Relaxed structures from a DFT study of interstitial K in SiO2 (P3221)

They can include metastable forms, forms that only their symmetry keeps from distorting, and reference structures, such as a clean host or a free molecule. Many lattices were held, and may come from another functional. Learned potentials proposed many of the starting structures, and made any amorphous part.

A supercell with the defect (1 K, 96 O and 48 Si atoms, net moment 1 μB), relaxed in HSE06:
145
Lattice="-12.2981 4.2602 0 -2.4596 -12.7805 0 7.3788 4.2602 10.8321" pbc="T T T"
Si -13.528 -6.255 0.012
Si -10.998 -1.961 0.034
Si -6.086 -2.002 0.002
Si -8.797 1.894 0.031
Si -6.251 -10.612 0.125
O -12.032 -6.009 0.56
O -2.195 -5.984 0.649
O -4.62 -1.808 0.622
O -9.565 -1.698 0.722
O -7.343 2.184 0.703
O -12.062 2.53 0.65
O -4.796 -10.366 0.789
O -9.493 -6.646 0.817
O -7.021 -5.719 0.877
O -2.181 -2.556 1.14
O -2.239 -10.903 1.202
O -4.635 -6.792 1.159
O -12.036 -2.457 1.166
O -7.086 -2.447 1.181
O -9.765 1.363 1.173
O -4.768 1.433 1.193
Si -10.904 -6.486 1.608
Si -1.204 -6.514 1.805
Si -8.539 -2.258 1.835
Si -3.628 -2.288 1.791
Si -6.193 1.827 1.817
Si -11.122 1.95 1.823
Si -3.691 -10.756 1.887
Si -6.032 -6.482 1.898
O -11.357 -7.932 2.174
O -6.668 -7.858 2.431
O -1.72 -7.923 2.391
O -9.02 -3.691 2.381
O -4.123 -3.654 2.479
O 0.507 -3.56 2.541
O -6.657 0.515 2.602
O -1.61 0.621 2.59
O -10.829 -5.463 2.843
O -6.058 3.098 2.804
O -3.566 -1.132 2.905
O -10.78 3.131 2.851
O -3.626 -9.598 3.015
O -1.185 -5.459 3.027
O -8.493 -1.248 3.093
O -5.838 -5.5 3.157
Si -9.79 4.272 3.399
Si -7.611 -8.563 3.53
Si -9.944 -4.313 3.542
Si -2.598 -8.509 3.613
Si -2.656 -0.03 3.634
Si -4.964 -4.272 3.706
Si -0.282 -4.315 3.711
Si -7.576 -0.106 3.759
O 1.61 1.166 4.064
O -8.591 -7.47 4.2
O -10.897 -3.192 4.182
O -3.614 1.11 4.244
O -3.415 -7.333 4.346
O -5.926 -3.148 4.337
O -8.506 1.049 4.373
O -1.215 -3.254 4.471
O -8.776 3.668 4.487
O -1.613 -9.187 4.693
O 0.784 -4.967 4.721
O -9.024 -4.939 4.706
O -4.223 3.594 4.692
O -1.859 -0.724 4.84
O -3.985 -4.812 4.867
O -6.615 -0.698 4.912
Si 1.37 2.192 5.281
Si -8.434 2.345 5.332
Si -8.559 -6.338 5.352
Si 1.335 -6.338 5.352
Si -3.631 2.262 5.37
Si -3.501 -6.212 5.502
Si -6.068 -2.078 5.531
Si -1.234 -2.035 5.525
O -7.061 -6.185 5.917
O -2.148 2.552 5.934
O -9.501 -1.832 5.982
O 0.252 -1.607 5.968
O -6.963 2.513 5.965
O 2.749 2.46 6.06
O -2.086 -5.937 6.204
O -4.651 -1.845 6.262
O 0.272 1.585 6.299
O 0.351 -6.876 6.505
O 2.81 -2.095 6.507
O -4.574 -6.706 6.611
O -7.093 -2.627 6.642
O -4.552 1.788 6.608
O -7.074 6.046 6.574
O -2.162 -2.511 6.767
Si -1.111 1.97 7.03
Si -6.083 -6.54 7.141
Si 1.316 -2.083 7.093
Si -8.559 -2.277 7.213
Si -6.033 2.031 7.192
Si 3.768 2.02 7.226
Si -0.974 -6.403 7.29
Si -3.616 -2.281 7.412
O 0.917 -3.545 7.542
O -1.753 0.671 7.728
O -6.586 0.667 7.837
O 3.193 -7.868 7.918
O 3.293 0.65 7.913
O -4.085 4.886 7.875
O -1.577 -7.702 8.034
O -6.167 -5.318 8.2
O -4.104 -3.64 8.183
O -0.842 3.084 8.155
O 3.828 -5.344 8.288
O -0.666 -5.229 8.324
O 1.32 -1.022 8.313
O -5.998 3.159 8.346
O 3.791 3.16 8.362
O -3.49 -1.133 8.537
Si 0.506 -4.194 9.039
Si -7.536 0.027 8.972
Si 2.296 0.03 9.018
Si -2.532 0.082 9.008
Si -0.086 4.23 8.974
Si -5.06 4.282 9.011
Si 2.241 -8.487 9.054
Si -5.259 -4.358 9.093
O -0.425 -2.844 9.608
O -1.237 5.168 9.618
O -5.997 5.435 9.631
O 1.311 -7.347 9.692
O 3.857 -3.102 9.661
O -3.467 1.187 9.709
O 1.35 1.162 9.66
O -6.146 -3.227 9.792
K -2.256 -4.354 9.991
O -6.609 -0.651 10.103
O -1.436 -0.432 10.074
O -4.51 -5.252 10.238
O 3.178 -0.636 10.193
O 0.78 3.638 10.193
O 5.616 3.641 10.215
O -4.153 3.661 10.192
O 0.359 -5.002 10.579
Si -0.869 -1.788 10.734
Si 3.735 -2.002 10.83
Si 6.173 2.26 10.817
